Simulation summary

TlCaBrCl2 in No. 63 was studied in r²SCAN+rVV10, where its quadrupole coupling size (Cl) equals 5.27 MHz and its highest NQR line (Cl) equals 2.69 MHz. Within r²SCAN+rVV10 shifted to the HSE06 gap, C11H9AuCl3N in No. 2 is found to have a refractive index at 589 nm (at 57° from b) of 1.84, a refractive index at 589 nm (nearly perpendicular to the bc plane) of 2.08 and a refractive index at 589 nm (at 33° from c) of 2.11. YSc3Ga2 in No. 71 was studied in DFT (r2SCAN), where its nearest neighbours (Ga–Ga) equals 2.58 Å, its nearest neighbours (Sc–Ga) equals 2.73 Å and its nearest neighbours (Y–Ga) equals 3.09 Å. Within r²SCAN+U+rVV10, NH4WCl6 in C2/c is found to have a nearest neighbours (N–H) of 1.02 Å, a nearest neighbours (H–Cl) of 2.32 Å and a nearest neighbours (W–Cl) of 2.32 Å. Within DFT (r2SCAN), TmAgGe in No. 189 (remark: 4f levels left out) is found to have a theoretical band gap of 0.00 eV. Ti3CrIn2C2 in P3m1 was studied in DFT (r2SCAN), where its colour CIELAB (L*) equals 77, its colour CIELAB (a*) equals -1, its colour CIELAB (b*) equals 5 and its colour CIELAB (C*) equals 5. Within DFT (r2SCAN), Co3Rh2Se8 in No. 12 is found to have a volume of 18.3 Å³ per atom. IrPd2Al2 in No. 65 was studied in DFT (r2SCAN), where its electrons per atom (filled shells, Ir 5d) equals 8.2, its band centre from the Fermi level (filled shells, Ir 5d) equals -3.61 eV, its electrons per atom (filled shells, Pd 4d) equals 9.4, its band centre from the Fermi level (filled shells, Pd 4d) equals -3.28 eV, its electrons per atom (filled shells, Al 3p) equals 2.1 and its band centre from the Fermi level (filled shells, Al 3p) equals -4.69 eV. Cu4NiSi2S7 in No. 1 was studied in DFT (r2SCAN), where its net magnetic moment equals 0.00 μB per atom. Within r²SCAN+U, Co2O(PO4) in No. 15 is found to have an elastic constant (C44) of 81.2 GPa, an elastic constant (C55) of 86.0 GPa, an elastic constant (C66) of 85.4 GPa, an elastic constant (C15) of -6.4 GPa, an elastic constant (C25) of -6.2 GPa and an elastic constant (C35) of -18.6 GPa. Sr2Pt3Zn4Al in No. 115 was studied in DFT (r2SCAN), where its mean Bader basin volume (Sr) equals 17.9 Å³, its mean Bader basin volume (Pt) equals 27.3 Å³, its mean Bader basin volume (Zn) equals 16.0 Å³ and its mean Bader basin volume (Al) equals 13.8 Å³. BaErAgSe3 in Cmcm was studied in r²SCAN+rVV10, where its hole mass (along a) equals 0.35 m_e, its hole mass (along c) equals 0.92 m_e and its hole mass (along b) equals 1.1 m_e.